First-principles data

When gaseous ZnMe2(SMe2) is calculated with PBE0-D3(BJ), the Zn-C distance (centre to ligand) is 1.944 Å, the Zn-S distance (centre to ligand) is 2.801 Å, the intrinsic atomic orbital charge on the central Zn is 1.20 e and the Bader charge on the central Zn is 0.83 e.
We ran harmonic transition-state theory on optB88-vdW//rev-vdW-DF2 on dissociation of adsorbed PH2 into PH* and H* on Al-terminated RuAl(100) (remark: the same calculation in rev-vdW-DF2 missed its lab check on barriers; the saddle has no imaginary mode on a rigid slab) and found that its log10 of the forward rate constant in s⁻¹ (200 °C) is 8.0, its log10 of the forward rate constant in s⁻¹ (300 °C) is 8.8, its log10 of the forward rate constant in s⁻¹ (400 °C) is 9.4 and its log10 of the backward rate constant in s⁻¹ (300 °C, per site at unit coverages) is 8.8.
We ran r2SCAN+rVV10 on the tetragonal polymorph of ZrO2 (P42/nmc) with cerium replacing 6.25% of the host cations (polar-phase (001) in-plane lattice, ε∥ = -2%, this phase in its lowest-energy epitaxial orientation, single quasirandom Zr30Ce2O64 supercell) and found that its mean Bader charge of Ce is 2.41 e, its mean Bader charge of Zr is 2.70 e and its mean Bader charge of O is -1.34 e.
When the reaction Si-C + NH3 → Si-NH2 + H-C of one molecule with one Si-C bond in amorphous SiOCN with 11% H (modelled as Si40O40N18C10H14) (at one 1.89 Å bond picked for a low transition state, with the attacked Si bonded to 2 O, 1 N and 1 C, and the leaving C to 2 H and 2 Si at angles of 101°, 111° and 118° to the bond) is calculated with r2SCAN on r2SCAN+rVV10 geometries (remark: the same calculation in r2SCAN+rVV10 missed its lab check on reaction energies; the glass is a bond-switching model), the reaction energy (from the free gas and the empty glass, negative if favourable) is -0.77 eV.
When a Ga atom (bonded to 4 O at 1.81 to 1.90 Å) (the higher in coupling of 2 such) in amorphous 2:3:1 indium-gallium-zinc oxide (pristine, quenched model 2) is calculated with HSE06 on r2SCAN geometries (remark: such values missed their lab check; a learned potential made the glass), the quadrupole coupling C_Q of ⁷¹Ga is 19.9 MHz.
We ran RPBE on rescaled r2SCAN geometries on an isolated [010] wire in vacuum, 1.28 nm in diameter, of NiSi (nickel monosilicide) [Pnma] (36 atoms/cell, cell formula Ni18Si18) (remark: not checked against measurements) and found that its excess energy over the bulk crystal (0 K) is 0.426 eV/atom and its excess energy per nominal surface area (0 K) is 1.78 J/m².
When dissociative electron attachment to gas-phase RuCl(CO)4 yielding Ru(CO)4⁻ + Cl is calculated with PBE0-D3(BJ)//ωB97X-D3(BJ) (remark: not checked against measurements), the thermochemical threshold energy at 0 K is 0.91 eV.
We ran r²SCAN on one oxygen atom introduced into the amorphous TiSi structure (in one cell, at the most stable site, with nearby atoms Ti 2.02, Ti 2.03, Ti 2.10, Ti 2.17, Ti 2.23 Å away, without zero-point energy) (remark: not checked against measurements; a site's energy may be too low, if the glass itself settled; a learned potential made the glass) and found that its solution energy at the most stable site (per atom, from triplet O2 gas) is -3.97 eV.
When a surface F atom (bonded to Al, and to In of the adsorbate; 0.7 Å below the adsorbate-free surface's top heavy atom) beside intact adsorbed InMe3 on amorphous Al2O3 with 7.2 F per nm² (coverage 0.90 per nm²) is calculated with r2SCAN+rVV10 (remark: one small patch, and a learned potential made the glass; the surface is metastable, as it has a lower form; at best metastable, as a reacted form is lower; a bond of the surface opens), the bond length F-Al is 1.75 Å and the bond length F-In (to the adsorbate) is 2.22 Å.
When the CpCo(CO)2/purge/Si3H8/purge sequence for thermal CoSi ALD on the Co/Si-terminated CoSi(100) substrate (doses: 10 Pa for 2 s then 100 Pa for 10 s, with 5 s purges) is calculated with a mean-field microkinetic model on r2SCAN+rVV10//rev-vdW-DF2 (worse than guessing on published processes) (remark: this model missed its lab check; growth from the precursor alone may be false; the model has no sink for the precursor's carbon, so any that stays limits growth; the slab's lower magnetic state isn't used; no growth of CoSi, with solid C favoured; that may be false, as this functional puts deposition too far uphill; not yet steady), the net Co growth per cycle (400 °C) is 0.00 atoms/nm² and the net Si growth per cycle (400 °C) is 0.0059 atoms/nm².
When an In atom (bonded to 6 O at 2.11 to 2.32 Å) in amorphous In-Ga-Zn oxide (In:Ga:Zn = 4:2:3) (defect-free, quenched sample 5) is calculated with r2SCAN with semicore states (remark: such values missed their lab check, which had only other elements; a learned potential made the glass), the quadrupole coupling C_Q of ¹¹⁵In is -145 MHz.
When the reaction AsF2Br(g) + e⁻ → AsFBr(g) + F⁻(g) is calculated with PBE0-D3(BJ)//ωB97X-D3(BJ) (remark: not checked against measurements), the thermochemical threshold energy at 0 K is 1.33 eV.
We ran B2GP-PLYP-D3(BJ)//ωB97X-D3(BJ) on the gas-phase dissociative ionization e⁻ + ZnMe(NMe2) → ZnMe⁺ + NMe2 + 2 e⁻ (remark: not checked against measurements) and found that its thermochemical threshold energy at 0 K is 10.21 eV.
We ran PBEsol ΔSCF on HSE06 geometries on a Zn atom (bonded to 3 O at 1.84 to 2.07 Å and 1 N at 1.92 Å; bonded to the added N; 1.9 Å into the amorphous In3GaZn2O8 from the interface) at N on O's site with added H (charge +3; spin moment 1 μB; 1.8 Å into the amorphous In3GaZn2O8 from the interface) in a stack of amorphous HfO2 on amorphous In3GaZn2O8 (remark: atoms' shifts narrowly missed their lab check; one small model of the interface; includes a wider rearrangement of the stack; atoms move off their sites; a lower structure may be missing) and found that its initial-state part of the Zn 2p shift (relative to the mean line inside the amorphous In3GaZn2O8 without the defect) is 0.72 eV and its final-state (screening) part of the Zn 2p shift (relative to the mean line inside the amorphous In3GaZn2O8 without the defect) is -0.51 eV.
We ran LAK on r2SCAN geometries on an O atom (bonded to 1 In, 1 Ga and 1 Zn at 1.87 to 2.11 Å) in a-InGaZnO4 model prepared by cooling at 270 K/ps (pristine, quenched model 5) (remark: such values missed their lab check; a learned potential made the glass) and found that its quadrupole coupling C_Q of ¹⁷O is 5.99 MHz.
When clean IrAl(110) surface (CsCl-type structure) ((1×1) surface cell) is calculated with r2SCAN + Boltzmann transport (remark: this method missed its lab check on pure metals), the diffuseness 1 - p of electron scattering (share of drift momentum lost, 0 if specular) is 0.251, the added resistivity times thickness per surface of a thick film (averaged over current directions) is 10.92 μΩ cm nm, the added resistivity times thickness per surface of a thick film (current along [001]) is 1.70 μΩ cm nm, the added resistivity times thickness per surface of a thick film (current along [1-10]) is 19.89 μΩ cm nm, the diffuseness 1 - p of electron scattering (share of drift momentum lost, 0 if specular) (before relaxation) is 0.264 and the added resistivity times thickness per surface of a thick film (if it were fully diffuse) is 43.45 μΩ cm nm.
We ran PBEsol (partly with r2SCAN force constants) + T-matrix and Boltzmann transport on a Ba dopant on a Ga site (BaGa) in wurtzite gallium nitride [P63mc] (charge state -1, free-carrier scattering neglected, defect concentration 1 × 10²⁰ cm⁻³, directionally averaged) (remark: the same calculation in r2SCAN missed its lab check on dopants that give free carriers; the defect's scattering is probably a little low; from a small supercell, whose images affect the defect strongly) and found that its lattice thermal conductivity at 300 K (free paths limited by boundaries to 20 nm) is 15.0 W/(m K), its lattice thermal conductivity at 300 K (free paths limited by boundaries to 100 nm) is 30.5 W/(m K) and its lattice thermal conductivity at 300 K (free paths limited by boundaries to 1000 nm) is 48.1 W/(m K).
When the reaction SiMe2(NMe2)2 → SiMe2(NMe2)* + NMe2* (SiMe2(NMe2)2 = bis(dimethylamino)dimethylsilane) on hydroxylated (-111) surface of monoclinic ZrO2, with 4.5 bridging OH groups per nm² (1.33 nm² surface unit cell) is calculated with optB88-vdW//r2SCAN+rVV10 (remark: r2SCAN+rVV10 missed its lab check on barriers; a lower path may exist; includes a rearrangement of the surface), the activation barrier (from the adsorbed state) is 1.71 eV.
We ran PBEsol (partly with r2SCAN force constants) + T-matrix and Boltzmann transport on a Fe dopant on an Al site (FeAl) in w-aluminum nitride (isotropic average, +1 charge state, 4 unpaired spins, electron-phonon scattering not included) (remark: the same calculation in r2SCAN missed its lab check on dopants that give free carriers; the defect's scattering is probably a little low; leaves out scattering by the defect's spin or reorientation; the force constants are rough; sensitive to a small gap between the defect's levels) and found that its lattice thermal conductivity at 300 K (1e17 defects/cm³) is 312 W/(m K), its lattice thermal conductivity at 300 K (1e18 defects/cm³) is 304 W/(m K), its lattice thermal conductivity at 300 K (1e19 defects/cm³) is 249 W/(m K), its lattice thermal conductivity at 300 K (1e20 defects/cm³) is 123 W/(m K) and its lattice thermal conductivity at 300 K (1e21 defects/cm³) is 38.9 W/(m K).
We ran rev-vdW-DF2 on the band of the rock of CH2 bonded to C and N (mixed with the rock of CH3 bonded to C; 3 modes per cell) at the reacting site after the step Si-H* + Hf(NEtMe)4 → Si-Hf(NEtMe)3* + HNEtMe on hydrogen-terminated silicon (100)-(2×1) with one hydrogen atom at each end of every dimer (1.2 nm² supercell) (remark: the product may have lower forms) and found that its harmonic wavenumber (intensity-weighted mean) is 772 cm-1.
We ran r²SCAN on Al at the (10-12)[1-210] symmetric tilt grain boundary in hcp Ru (one solute atom per 0.69 nm²) (remark: only its sign was checked against measurements) and found that its Rice-Wang change in the work of separation per solute atom (negative if embrittling) (solute left where the cleavage finds it) is -0.25 eV and its change in the work of separation per area (solute left where the cleavage finds it) is -0.06 J/m².
When an O atom (bonded to H and C, and to Cu of the surface) of intact adsorbed EtOH on adsorbate-free Cu(100) (at a coverage of 0.99/nm²) is calculated with RPBE ΔSCF on r2SCAN+rVV10 geometries, the core-level O 1s binding energy (from the Fermi level, calibrated to one measured line) is 532.97 eV.
We ran r2SCAN-D4/SMD//B3LYP-D4 on Si-H scission by HF (aq., SiH(GeH3)F-H cluster for SiGe) (microsolvated by 3 extra waters, 1 mol/L etchant, associative route) (remark: this method missed its lab check; the change with temperature is unreliable) and found that its log10 of the Eyring rate per bond in s⁻¹ (80 °C, 1 mol/L of etchant) is 4.9.
When randomly distributed substitutional Mo on Al sites in Mo3Al [Pm-3n] (12.0 defects per 100 lattice sites, i.e. 48% of the Al sublattice) is calculated with PBEsol, the density is 9.55 g/cm³ and the volume change from the perfect crystal with as many sites (uncertain by 0.5 points or more) is 2.3 %.
We ran rev-vdW-DF2 on *CH3N → *CH2N + *H over Co(0001) and found that its C-H distance in the transition state (breaking bond) is 1.50 Å, its magnitude of the transition state's imaginary frequency (rigid slab) is 880 cm-1, its net Bader charge on the adsorbate in the transition state is -0.67 e and its zero-point correction to the forward barrier is -0.14 eV.
We ran PBEsol on r2SCAN+rVV10 geometries on a substrate-free HfO2 film with a thickness of 6 cation layers, cut parallel to the (101) plane of the polar Pca21 crystal (polar axis [001], no adsorbates) (remark: not checked against measurements; includes the effect of the field from its faces' net charge; it may have no barrier to the lower form; only metastable) and found that its excess energy per surface area (mean of both faces, relative to the crystal) is 1.950 J/m² and its energy relative to the bulk monoclinic (P21/c) phase is 798.4 meV per cation.
When the gas-phase dissociation [(NbF5)2]⁻ → NbF5⁻ + NbF5 is calculated with ωB97M-V//ωB97X-D3(BJ) (remark: not checked against measurements), the dissociation energy at 0 K is 2.03 eV.
When the reaction Ru(CH2C(CH)CH2)(CO)3* → Ru(CO)3* + CH2C(CH)CH2* on Ru/Si-terminated CsCl-type RuSi(110) is calculated with rev-vdW-DF2 (remark: this method puts whole depositions too far uphill), the reaction energy (each species adsorbed separately) is -0.07 eV.
When PH3 on unpassivated, bare Ni(111) (adsorbed as the whole molecule, 1.20 per square nanometre) is calculated with RPBE (remark: the same calculation in r2SCAN+rVV10 missed its lab check; at best metastable, as a reacted form is lower in r2SCAN+rVV10), the adsorption energy (negative if bound) is -0.83 eV.
We ran HSE06 on an O vacancy near the interface of amorphous HfO2 on amorphous Al2O3 (0.9 Å into the amorphous Al2O3 from interface 1, total charge +2, reaction: H in the O vacancy + H on a nearby anion → the vacancy + H2) (remark: one path at one site in one model; not checked against measurements) and found that its reverse barrier is 2.09 eV.
When an ordered monolayer of the carboxylic acid C5H10O2 (R-COOH → RCOO* + ½ H2, R = butyl) on bare TiN(100) (4.48 molecules per nm², 2 per cell) is calculated with optB88-vdW on rev-vdW-DF2 geometries (remark: this kind of calculation missed its lab check; such changes were mostly too negative; noisy by about 0.05 eV), the change in work function on coating is 0.15 eV.
When a freestanding 3.09 nm (10-10) film of Os (osmium) [P63/mmc] (thickness 26 atomic layers, two Os-terminated surfaces, each cut 0.79 Å above the underlying layer, T = 300 K, I ∥ [1-210]) is calculated with r²SCAN (remark: not checked against measurements; magnetic here, unlike the bulk, perhaps spuriously; functionals differ widely on its moments), the ballistic conductance per width is 45.4 G₀/nm, the ballistic conductance per cross-sectional area is 1.14 ×10¹⁵ S/m², the ratio to the bulk's ballistic conductance per area is 0.970, the ratio to the bulk's conductivity (at the same constant relaxation time) is 0.849 and the share of the ballistic conductance in the majority spin channel is 50 %.